Q: What does r2SCAN give for F migration by the interstitial mechanism in ZrSi2 in Cmcm (at the highest saddle for diffusion in three dimensions, F next to 2 Si and 2 Zr)?
A: The vibrational energy ħω of F in the fixed host (lower of two modes across the path) is 46 meV and the vibrational energy ħω of F in the fixed host (higher of two modes across the path) is 55 meV.

Q: What does r2SCAN give for a F_{i} center in MoSi2 in I4/mmm, tetragonal (another low site, F next to 1 Si and 2 Mo, 1.07 Å from the nearest ideal Si site)?
A: The vibrational energy ħω of F in the fixed host (lowest of three modes) is 45 meV, the vibrational energy ħω of F in the fixed host (middle of three modes) is 60 meV and the vibrational energy ħω of F in the fixed host (highest of three modes) is 60 meV.

Q: What does r2SCAN give for F migration by the interstitial mechanism in MoN in Pnma (at the highest saddle for diffusion within the (100) plane, F next to 2 Mo and 4 N, host N displaced off the lattice sites)?
A: The vibrational energy ħω of F in the fixed host (lower of two modes across the path) is 70 meV and the vibrational energy ħω of F in the fixed host (higher of two modes across the path) is 78 meV.